Relaxed structures from a DFT study of cyclo[CCHCHCHCHCH] adsorbed on Rh(100)

They can include metastable forms and reference structures, such as a clean host or a free molecule. Learned potentials proposed many of the starting structures, and made any amorphous part.

A slab (C6H5Rh80), relaxed in rev-vdW-DF2 with the first 48 atoms held:
91
Lattice="10.7803 0 0 0 10.7803 0 0 0 25" pbc="T T F"
Rh 0 0 6
Rh 2.695 0 6
Rh 5.39 0 6
Rh 8.085 0 6
Rh 0 2.695 6
Rh 2.695 2.695 6
Rh 5.39 2.695 6
Rh 8.085 2.695 6
Rh 0 5.39 6
Rh 2.695 5.39 6
Rh 5.39 5.39 6
Rh 8.085 5.39 6
Rh 0 8.085 6
Rh 2.695 8.085 6
Rh 5.39 8.085 6
Rh 8.085 8.085 6
Rh 1.347 1.347 7.906
Rh 4.043 1.347 7.906
Rh 6.738 1.347 7.906
Rh 9.433 1.347 7.906
Rh 1.347 4.043 7.906
Rh 4.043 4.043 7.906
Rh 6.738 4.043 7.906
Rh 9.433 4.043 7.906
Rh 1.347 6.738 7.906
Rh 4.043 6.738 7.906
Rh 6.738 6.738 7.906
Rh 9.433 6.738 7.906
Rh 1.347 9.433 7.906
Rh 4.043 9.433 7.906
Rh 6.738 9.433 7.906
Rh 9.433 9.433 7.906
Rh 0 0 9.811
Rh 2.695 0 9.811
Rh 5.39 0 9.811
Rh 8.085 0 9.811
Rh 0 2.695 9.811
Rh 2.695 2.695 9.811
Rh 5.39 2.695 9.811
Rh 8.085 2.695 9.811
Rh 0 5.39 9.811
Rh 2.695 5.39 9.811
Rh 5.39 5.39 9.811
Rh 8.085 5.39 9.811
Rh 0 8.085 9.811
Rh 2.695 8.085 9.811
Rh 5.39 8.085 9.811
Rh 8.085 8.085 9.811
Rh 4.045 1.344 11.73
Rh 6.749 1.344 11.735
Rh 9.447 1.343 11.749
Rh 1.349 1.352 11.746
Rh 1.344 4.037 11.732
Rh 4.049 4.043 11.724
Rh 6.745 4.041 11.73
Rh 9.44 4.032 11.748
Rh 1.349 6.744 11.724
Rh 4.045 6.738 11.72
Rh 6.738 6.734 11.722
Rh 9.434 6.742 11.728
Rh 4.037 9.432 11.726
Rh 6.737 9.425 11.717
Rh 9.435 9.437 11.747
Rh 1.334 9.453 11.742
Rh 2.74 2.71 13.545
Rh 5.401 2.698 13.545
Rh 0.003 5.417 13.544
Rh 2.7 5.398 13.549
Rh 8.081 5.393 13.55
Rh 0.003 8.075 13.544
Rh 5.386 8.079 13.549
Rh 8.07 8.07 13.546
Rh 2.724 10.777 13.549
Rh 5.393 10.773 13.543
Rh 8.117 2.68 13.613
Rh 5.394 5.387 13.55
Rh 2.694 8.083 13.551
Rh 0.042 0.001 13.749
Rh 0.079 2.767 13.706
Rh 8.006 10.738 13.656
C 9.049 0.487 15.215
C 8.839 1.917 15.488
C 10.04 2.701 15.739
C 10.198 10.578 15.748
C 0.613 0.591 15.82
C 0.532 2.047 15.765
H 7.934 2.166 16.066
H 1.4 2.605 16.13
H 10.167 9.538 16.082
H 1.536 0.144 16.201
H 9.938 3.705 16.159

A slab (C6H5Rh80), relaxed in rev-vdW-DF2 with the first 48 atoms held:
91
Lattice="10.7803 0 0 0 10.7803 0 0 0 25" pbc="T T F"
Rh 0 0 6
Rh 2.695 0 6
Rh 5.39 0 6
Rh 8.085 0 6
Rh 0 2.695 6
Rh 2.695 2.695 6
Rh 5.39 2.695 6
Rh 8.085 2.695 6
Rh 0 5.39 6
Rh 2.695 5.39 6
Rh 5.39 5.39 6
Rh 8.085 5.39 6
Rh 0 8.085 6
Rh 2.695 8.085 6
Rh 5.39 8.085 6
Rh 8.085 8.085 6
Rh 1.347 1.347 7.906
Rh 4.043 1.347 7.906
Rh 6.738 1.347 7.906
Rh 9.433 1.347 7.906
Rh 1.347 4.043 7.906
Rh 4.043 4.043 7.906
Rh 6.738 4.043 7.906
Rh 9.433 4.043 7.906
Rh 1.347 6.738 7.906
Rh 4.043 6.738 7.906
Rh 6.738 6.738 7.906
Rh 9.433 6.738 7.906
Rh 1.347 9.433 7.906
Rh 4.043 9.433 7.906
Rh 6.738 9.433 7.906
Rh 9.433 9.433 7.906
Rh 0 0 9.811
Rh 2.695 0 9.811
Rh 5.39 0 9.811
Rh 8.085 0 9.811
Rh 0 2.695 9.811
Rh 2.695 2.695 9.811
Rh 5.39 2.695 9.811
Rh 8.085 2.695 9.811
Rh 0 5.39 9.811
Rh 2.695 5.39 9.811
Rh 5.39 5.39 9.811
Rh 8.085 5.39 9.811
Rh 0 8.085 9.811
Rh 2.695 8.085 9.811
Rh 5.39 8.085 9.811
Rh 8.085 8.085 9.811
Rh 1.349 1.341 11.725
Rh 4.044 1.347 11.72
Rh 9.434 1.343 11.728
Rh 6.737 1.351 11.722
Rh 1.343 4.049 11.732
Rh 4.048 4.042 11.724
Rh 6.745 4.043 11.729
Rh 9.44 4.052 11.748
Rh 1.347 6.733 11.747
Rh 4.044 6.741 11.729
Rh 6.748 6.741 11.734
Rh 9.446 6.742 11.749
Rh 1.334 9.412 11.743
Rh 4.037 9.434 11.726
Rh 6.736 9.441 11.716
Rh 9.435 9.429 11.747
Rh 0.002 0.01 13.545
Rh 5.385 0.006 13.549
Rh 8.07 0.015 13.546
Rh 0.003 2.668 13.544
Rh 2.699 2.688 13.549
Rh 8.08 2.691 13.549
Rh 2.739 5.375 13.545
Rh 5.4 5.387 13.545
Rh 2.723 8.088 13.549
Rh 5.391 8.092 13.543
Rh 2.694 0.002 13.551
Rh 5.394 2.698 13.55
Rh 8.116 5.404 13.611
Rh 0.079 5.319 13.708
Rh 8.003 8.128 13.655
Rh 0.042 8.084 13.751
C 9.034 7.598 15.218
C 8.823 6.168 15.49
C 10.022 5.381 15.74
C 10.186 8.284 15.748
C 0.516 6.032 15.768
C 0.599 7.489 15.824
H 1.381 5.473 16.136
H 7.916 5.919 16.066
H 10.157 9.324 16.082
H 9.918 4.377 16.157
H 1.521 7.933 16.208

A slab (C6H5Rh80), relaxed in rev-vdW-DF2 with the first 48 atoms held:
91
Lattice="10.7803 0 0 0 10.7803 0 0 0 25" pbc="T T F"
Rh 0 0 6
Rh 2.695 0 6
Rh 5.39 0 6
Rh 8.085 0 6
Rh 0 2.695 6
Rh 2.695 2.695 6
Rh 5.39 2.695 6
Rh 8.085 2.695 6
Rh 0 5.39 6
Rh 2.695 5.39 6
Rh 5.39 5.39 6
Rh 8.085 5.39 6
Rh 0 8.085 6
Rh 2.695 8.085 6
Rh 5.39 8.085 6
Rh 8.085 8.085 6
Rh 1.347 1.347 7.906
Rh 4.043 1.347 7.906
Rh 6.738 1.347 7.906
Rh 9.433 1.347 7.906
Rh 1.347 4.043 7.906
Rh 4.043 4.043 7.906
Rh 6.738 4.043 7.906
Rh 9.433 4.043 7.906
Rh 1.347 6.738 7.906
Rh 4.043 6.738 7.906
Rh 6.738 6.738 7.906
Rh 9.433 6.738 7.906
Rh 1.347 9.433 7.906
Rh 4.043 9.433 7.906
Rh 6.738 9.433 7.906
Rh 9.433 9.433 7.906
Rh 0 0 9.811
Rh 2.695 0 9.811
Rh 5.39 0 9.811
Rh 8.085 0 9.811
Rh 0 2.695 9.811
Rh 2.695 2.695 9.811
Rh 5.39 2.695 9.811
Rh 8.085 2.695 9.811
Rh 0 5.39 9.811
Rh 2.695 5.39 9.811
Rh 5.39 5.39 9.811
Rh 8.085 5.39 9.811
Rh 0 8.085 9.811
Rh 2.695 8.085 9.811
Rh 5.39 8.085 9.811
Rh 8.085 8.085 9.811
Rh 1.348 1.34 11.729
Rh 4.046 1.337 11.734
Rh 6.745 1.349 11.716
Rh 9.437 1.348 11.722
Rh 1.348 4.037 11.724
Rh 4.046 4.041 11.73
Rh 6.739 4.048 11.726
Rh 9.432 4.041 11.72
Rh 1.354 6.742 11.733
Rh 4.039 6.737 11.746
Rh 9.427 6.737 11.725
Rh 6.718 6.751 11.742
Rh 1.358 9.425 11.748
Rh 6.735 9.431 11.747
Rh 9.428 9.432 11.728
Rh 4.047 9.418 11.75
Rh 8.1 0.016 13.546
Rh 10.777 0.005 13.55
Rh 2.692 2.685 13.545
Rh 5.397 2.694 13.543
Rh 8.091 2.7 13.549
Rh 2.68 5.346 13.545
Rh 5.394 5.362 13.549
Rh 10.773 5.386 13.549
Rh 8.096 8.083 13.544
Rh 10.754 8.082 13.545
Rh 0.003 2.692 13.55
Rh 8.088 5.391 13.551
Rh 2.708 10.749 13.612
Rh 5.43 0.083 13.655
Rh 2.625 8.006 13.708
Rh 5.391 8.045 13.748
C 4.901 9.826 15.216
C 3.469 10.026 15.49
C 5.598 8.681 15.745
C 2.694 8.82 15.743
C 4.813 7.481 15.821
C 3.356 7.552 15.766
H 3.212 0.151 16.064
H 2.805 6.681 16.132
H 6.638 8.719 16.077
H 5.266 6.562 16.205
H 1.69 8.914 16.165
